DFT results

compound; case; theory; remark; result
AuCu3-type YTl3; cell and coordinates from the r²SCAN meta-GGA; PBEsol + Boltzmann transport with a constant mean free path; not checked against measurements; "relative resistivity change in a transverse magnetic field (orbital effect, averaged over three axes, B times mean free path of 100 T nm) 3.4 %; relative resistivity change in a transverse magnetic field (orbital effect, averaged over three axes, B times mean free path of 1000 T nm) 56 %; orbital Δρ∥/ρ0 averaged over three axes at Bℓ = 100 T·nm 1.8 %; orbital Δρ∥/ρ0 averaged over three axes at Bℓ = 1000 T·nm 29 %"
GaCl adsorbed on bare Cu(111); coverage 1.14 per nm², intact; rev-vdW-DF2; the same calculation in r2SCAN+rVV10 missed its lab check; binding energy to the surface (negative if bound) -1.38 eV